| Crystal | Symmetry | Case | Method | Result |
|---|---|---|---|---|
| cubic Rh2Sb | Fm-3m | - | r2SCAN meta-GGA | density of electronic states g(E) within roughly 0.2 eV on either side of the Fermi level 0.403 states/eV per atom; average electron speed at the Fermi level 7.326 10⁵ m/s; isotropic shear modulus μ (Hill approximation) 56.69 GPa; E_VRH 153.7 GPa; elastic stiffness coefficient c11 265.2 GPa; elastic stiffness coefficient c12 132.6 GPa |
| Fe2PtNi5 | Pmm2 | +3% uniaxial strain along [001] | vdW-DF-C09 | magnetic moment per atom 1.17 μ_B/atom |